Computed values

Q: What does HSE06 give for Al6C3N2 [No. 166]?
A: The calculated HOMO-LUMO gap is 0.245 eV.

Q: What does SCAN give for neutral hydrogen in an interstitial position (H_i) in TaMoSe2Te2 [No. 156] (calculated in a cell of 24 atoms)?
A: The DOS near E_F (about ±0.4 eV) is 0.269 states/eV per atom.

Task: estimate the PBE result for a neutral cadmium vacancy defect (Vac_Cd) (next to 2 S and 2 Se) in Cd3SSeTe [No. 44] (calculated in a cell of 30 atoms) (remark: doubtful: the moment doesn't fit the electron count, so bands are partly filled on this k-mesh).
Answer: cell spin magnetic moment 1.671 μB and largest local magnetic moment (spin contribution) 0.131 μB

Task: estimate the LDA result for CSi7 [No. 1] (biaxially strained by -0.75% in the ordered crystal's own (001) plane).
Answer: DOS near E_F (about ±0.4 eV) 0.079 states/eV per atom